crystal  symmetry  case  method  remark  result
a 5-atom Ta cluster on bare TiN(100)  -  lowest form found, unreacted with the surface  r2SCAN+rVV10  this method missed its lab check  island binding energy per atom with respect to well-separated adatoms (> 0 if bound) 2.17 eV; excess energy per atom relative to the bulk metal 1.95 eV; binding energy per atom relative to free atoms (positive = bound) 6.35 eV; energy to split into supported clusters of 3 and 2 atoms 3.61 eV
BCl3 adsorption complex on clean Ta(110)  -  coverage 0.81 per nm², reacted: split into BCl (on Ta) and 2 × Cl (on Ta), 2 B-Cl bonds opened  r2SCAN+rVV10  this method missed its lab check; other products may be lower  reaction energy for chemisorption from the gas, with reaction at the surface (negative = exothermic) -5.56 eV
β-Si3N4(0001) with 6.0 NH2 and 6.0 NH per nm²  -  reaction N-MoCl4* + NH3 + NH3 → N-MoCl3(NH2)* + NH3·HCl (co-reactant's ligand exchange; following N-H* + MoCl5 → N-MoCl4* + HCl; the grafted Mo is bonded to one N of the surface; one surface proton has also moved), 1.50 nm² cell  RPBE//r2SCAN+rVV10  not checked against measurements  co-adsorption energy of both molecules before reaction, negative if bound -0.46 eV; product-complex energy relative to the separated reactants (products adsorbed, not yet desorbed) 0.01 eV
[Ba(C3H2O4)(H2O)6](aq)  -  dodecahedral, singlet, ligand bound by 2 carboxyl O; ligand, in any protonation state: malonate  ωB97M-V/SMD//B3LYP-D4 with 12 explicit outer waters  -  combined IAO charge of all outer-sphere H2O molecules -0.12 e
Mo(NH3)(PF3) on β-Mo2N(001) with both Mo and N atoms in the terminating layer  -  -  rev-vdW-DF2  some starts fell apart, so it may be short-lived  shortest Mo(adsorbate)–Mo(surface) bond length 2.42 Å; nearest surface N distance from adsorbate Mo 2.52 Å; nearest surface Mo distance from adsorbate P 3.13 Å; d(Mo–P) in the adsorbate 2.30 Å; maximum F–P bond distance in the adsorbate 1.63 Å; d(Mo–N) in the adsorbate 2.23 Å
HCHO adsorbed on a bare TiSi2 (C54) (001) slab  -  adsorbed without dissociation, 0.64/nm²  optB88-vdW  the thin slab distorts; the surface is metastable, as it has a lower form  minimum O-Ti distance between adsorbate O and surface Ti 2.21 Å
fluorinated silicate glass (SiOF) containing 7 at.% F (Si36F8O68 cell)  -  reaction Si-O + NH3 → Si-NH2 + H-O of one molecule with one Si-O bond, avg. over 3 typical bond sites  PBE0-D3(BJ) on r2SCAN+rVV10 geometries  barely checked against measurements; the glass is a bond-switching model; probably about 0.2 eV too low, to judge by coupled cluster on molecules; at some sites it includes the molecule's move from another atom, where it may react more easily  activation energy relative to the molecule's lowest-energy state next to the bond 1.85 eV
monolayer MoS2 on a polar monolayer of α-In2Se3-type Ga2S3  -  2×2 on √3×√3 cells, rotated by 30°, the polar layer strained to fit, the polar layer's dipole away from MoS2, which lies on its sixfold side  rev-vdW-DF2  not checked against measurements  layer-layer binding energy 16.00 meV/Å^2; d_int (distance between the layers' facing atomic planes) 3.310 Å; ΔV (vacuum above minus vacuum below) -1.395 V
Ti-site-substituted SrTiO3 in the perovskite structure (5 Sn per 8 f.u.)  -  1 SQS cell, unstressed, sp. gr. P1, a_pc ≤ b_pc ≤ c_pc, monodomain, 0 K, const. strain  r2SCAN+rVV10 with PBEsol's Born charges and ε∞  this method missed its lab check; the cell is polar, so this may be a frozen ferroelectric's response; its symmetry isn't settled; omits the quantum motion that keeps real SrTiO3 non-polar  isotropic average of the static dielectric tensor 32.7; a-axis static dielectric constant 35.2; static κ along the b axis 36.1; ε_c(0) 26.7
a-InGaZnO4  -  O vacancy holding two H (charge +1; as two H on metals; the missing O was bonded to 2 In, 1 Ga and 1 Zn; nearest metals In at 2.1 Å, Zn at 2.2 Å, Ga at 2.3 Å, In at 2.7 Å and Zn at 3.1 Å)  HSE06  not checked against measurements; a learned potential made the glass; the structure isn't a minimum in HSE06  energy with respect to the mean of the two adjacent charge states (positive means this state is never stable) 2.17 eV
dissociative electron capture by gaseous HSCH2CH2SH to give CH2SH⁻ and CH2SH  -  parent molecule: 1,2-ethanedithiol  ωB97M-V//ωB97X-D3(BJ)  not checked against measurements  0 K thermochemical limit for the reaction 2.73 eV
2H-molybdenum(IV) sulfide  -  H_{i}, 2H polytype, at the measured lattice, charge -1, Cs symmetry, local vibrational mode: the highest of 3, mainly a stretch of S-H  PBEsol  rough, as the stretch pulls hard on its neighbours  harmonic wavenumber ν̃ 1468 cm⁻¹
aqueous-phase reaction of HF with SiH2(OH)-SiH3 (Si cluster model) that breaks the Si-Si bond  -  associative attack at 1 molar etchant, with 3 more water molecules included explicitly  ωB97M-V/SMD//B3LYP-D4  this method missed its lab check  free energy of the pre-reaction complex with respect to the isolated reactants at 25 °C 21.8 kJ/mol; relative Gibbs energy of intermediate 1 (adduct, 25 °C, separated reactants = 0) 56.3 kJ/mol; ΔG‡ of TS2 (Si–Si scission, 25 °C) measured from the separated reactants 82.5 kJ/mol; free energy of intermediate 2, with the bond cleaved and a new group on the centre, relative to the isolated reactants at 25 °C 71.9 kJ/mol; free energy of the product complex with respect to the isolated reactants at 25 °C -105.4 kJ/mol
amorphous SiO2 with 4.1 Si-CH3 per nm²  -  etch step (*O)3Si(CH3) + H2O(g) → (*O)2Si(CH3)(OH) + *OH (H2O breaking the Si-O back bond), at the Si that starts bonded to O at 1.61, O at 1.64, O at 1.66 and C at 1.84 Å, whose 1.66 Å bond breaks, 1.45 nm² cell  r2SCAN+rVV10  one patch of a glass that a learned potential made; one site of one small amorphous model  Si-O distance at the transition state (a bond that the reaction forms) 1.87 Å; O-H distance at the transition state (a bond that the reaction forms) 1.20 Å; oxygen–hydrogen separation in the transition state for the bond that breaks 1.18 Å; silicon–oxygen separation in the transition state for the bond that breaks 2.07 Å; lower limit of the transition-state imaginary vibrational frequency 660 cm⁻¹
gas-phase dissociation MoCp2Br → MoCpBr + Cp  -  -  B2GP-PLYP-D3(BJ)//ωB97X-D3(BJ)  not checked against measurements  BDE(0 K) 3.93 eV
dissociation of Al(CH3CH(CH2)CH3)(CH3)* into Al(CH3)* and CH3CH(CH2)CH3* on Al-terminated Al3Ti(110)  -  -  r2SCAN+rVV10//rev-vdW-DF2  the same calculation in rev-vdW-DF2 missed its lab check; no saddle, as the path falls straight to the products; the top lies below the separated reactants or products  barrier along the proposed path, relative to the adsorbed reactant -0.01 eV
the gas-phase reaction As(OiPr)3 → As(OiPr)2 + OiPr  -  -  a collision-limit estimate on r2SCAN-D4//PBE0-D3(BJ)  not checked against measurements  upper bound on log10(k∞/s⁻¹) at 200 °C -14.1; upper bound on log10(k∞/s⁻¹) at 300 °C -8.1; upper bound on log10(k∞/s⁻¹) at 400 °C -3.8
GaF3(01-12) surface at its five-coordinated site  -  reaction Ga* + 3 F* + 3 HCl(g) → Ga vacancy + GaCl3(g) + 3 HF(g) at a top Ga atom (originally bonded to 5 F), surface area of 2.01 nm² per cell  RPBE//r2SCAN+rVV10  r2SCAN+rVV10 missed its lab check on which materials etch  overall energy of reaction per atom etched 1.20 eV
GaMe3 adsorbed on bare β-Ga2O3(010)  -  coverage 0.73 per nm², reacted: split into GaC2H6 (on O) and CH3 (on Ga), 1 Ga-C bond opened  HSE06-D3//r2SCAN+rVV10  not checked against measurements; the surface is metastable, as it has a lower form; other products may be lower  reaction energy for chemisorption from the gas, with reaction at the surface (negative = exothermic) -3.55 eV
otherwise Cl-terminated Si(001)-(2×1)  -  reaction SiH2Cl2(g) → SiHCl2* + H* (dissociative adsorption) at the two atoms of one dimer (bare Si and bare Si), A = 2.36 nm² per surface cell  r2SCAN+rVV10  -  new Si-Si bond length in the product 2.35 Å; formed H-Si bond length in the final state (FS) 1.49 Å
amorphous oxide of In and Ga in the atomic ratio 3:1  -  O atom (bonded to 4 In; to 3 In without the defect; 2.56 Å from the defect) at an O vacancy holding two H (charge 0; as two H on metals; the missing O was bonded to 3 In; nearest metals In at 1.9 Å, In at 2.1 Å, In at 2.1 Å, In at 3.7 Å and In at 3.7 Å)  r2SCAN  such values missed their lab check; a learned potential made the glass  oxygen-17 quadrupolar coupling C_Q -2.28 MHz; asymmetry parameter η of the electric field gradient tensor 0.10
cubic molybdenum  Im-3m  vacancy-mediated Sn diffusion on the Mo sublattice, path: the lowest for long-range travel  r2SCAN  the same calculation in PBEsol missed its lab check  lowest principal value of the elastic dipole difference, saddle point minus orientation-averaged ground state (positive = expansive) -2.9 eV; ΔP_2 (ΔP_1 ≤ ΔP_2 ≤ ΔP_3), principal values of the saddle-point elastic dipole minus the orientation-averaged ground-state dipole, positive = expansive 1.0 eV; largest eigenvalue of ΔP_ij = P_ij(saddle) − ⟨P_ij(ground state)⟩ averaged over orientations (positive for lattice expansion) 4.3 eV
polar orthorhombic (Pca21) Hf0.5Zr0.5O2 with Co on 3.12% of the cation sites and compensating vacancies on 1.56% of the O sites  -  0 GPa, Zr16Hf15CoO63 quasirandom supercell, single configuration, single domain, 1-axis on the long axis, 3-axis on the polarization vector as defined from cubic fluorite  r2SCAN+rVV10  -  clamped-ion piezoelectric coefficient e33 0.61 C/m²; internal-strain contribution to the piezoelectric constant e33 -1.99 C/m²; frozen-ion elastic constant C33 432 GPa
amorphous oxide of In and Ga in the atomic ratio 1:1  -  Ga atom (with a share of the trapped electrons; neighbours O at 1.89, 1.93 and 1.96 Å; nearest metal In at 2.77 Å; 1.69 Å from the defect) at an O vacancy holding one H (charge -1; as H on metal; the missing O was bonded to 3 In and 1 Ga; nearest metals Ga at 1.7 Å, In at 1.8 Å, In at 2.5 Å, Ga at 3.6 Å and Ga at 3.7 Å)  LAK ΔSCF on r2SCAN geometries  not checked against measurements; a learned potential made the glass; metals trap two of the electrons, and in HSE06 such forms are almost never as stable as charge +1; without the cell's charged background, about 0.2 eV higher per unit of positive charge  Ga 2p chemical shift in binding energy, referenced to the average of all Ga sites in the defect-free film -0.48 eV
tetragonal PbTiO3  P4mm  Cr on Ti's site  HSE06  less sure for a partly filled d or f shell; the host's gap is unsure; this method missed its lab check  (0/+1) charge transition level above the VBM 0.56 eV; (0/+1) charge transition level below the CBM 2.59 eV; (−1/0) charge transition level above the VBM 1.03 eV; (−1/0) charge transition level below the CBM 2.12 eV
bare (0001) surface of α-Al2O3  -  ordered monolayer of the phosphonic acid C2H7O3P (R-PO(OH)2 → RPO3H* + H*, R = ethyl, H* on a surface anion), 5.11 × 10¹⁴ molecules/cm², 1 per cell  BEEF-vdW on rev-vdW-DF2 geometries  this kind of calculation missed its lab check; such changes were mostly too negative; protons moved, so the layer isn't quite the equation's product; includes a rearrangement of the surface  coating-induced vacuum level shift without band bending -0.05 eV
wz-AlN  -  coherently strained (0001) film, +3% biaxial, one polarization domain  r2SCAN  not checked against measurements  piezoelectric stress constant e33 2.08 C/m²; piezoelectric stress constant e31 -0.42 C/m²; piezoelectric stress constant e15 -0.10 C/m²; piezoelectric stress constant e31,f of a clamped thin film -1.14 C/m²
bare (111) face of Cu  -  one impact of a neutral 50 eV Ar atom, normally incident, aimed 0.71 Å from one top-layer Cu atom and 1.90 Å from another, substrate temperature 0 K, depths relative to the highest substrate atom, negative above it  r2SCAN molecular dynamics  one trajectory, not a mean  instantaneous slab kinetic energy (t = 24.3 fs) 20.45 eV; instantaneous slab kinetic energy (t = 33.5 fs) 26.02 eV; instantaneous slab kinetic energy (t = 62.9 fs) 26.44 eV; instantaneous slab kinetic energy (t = 77.8 fs) 23.26 eV; instantaneous slab kinetic energy (t = 91.1 fs) 18.11 eV; instantaneous slab kinetic energy (t = 117.7 fs) 13.87 eV
dissociative electron ionization of gaseous InO2 to a weakly bound InO⁺ complex plus O and 2e⁻  -  -  ωB97M-V//ωB97X-D3(BJ)  not checked against measurements  0 K thermochemical limit for the reaction 11.15 eV
gas-phase dissociation GaMe(OH) → GaMe + OH  -  -  ωB97M-V//ωB97X-D3(BJ)  not checked against measurements  BDE(0 K) 2.83 eV
anti-NiAs-type niobium mononitride  -  r²SCAN geometry  LAK + Boltzmann transport with a constant mean free path  the same calculation in r2SCAN missed its lab check; a component's sign depends on the scattering that is assumed  ordinary low-field Hall coefficient R_H for B ∥ a at 295 K (negative for electrons) 6.34 ×10⁻¹⁰ m³/C; weak-field ordinary Hall constant at 295 K for a c-axis field (positive if hole-like) 4.87 ×10⁻¹⁰ m³/C; ordinary Hall coefficient R_0 in the weak-field limit at 295 K, averaged over directions (negative for electron-like carriers) 5.85 ×10⁻¹⁰ m³/C
bare Rh(111)  -  O atom (in O3Ru; bonded to Ru, and to Rh of the surface; one of 2 alike) of reacted RuO4 (split into O3Ru (on Rh) and O (on Rh)), coverage 1.01 per nm²  r2SCAN ΔSCF on r2SCAN+rVV10 geometries  its lab check passed, but had no case like this; other products may be lower  O 1s core-level binding energy (CLBE, Fermi-level reference, aligned to one measured peak) 529.59 eV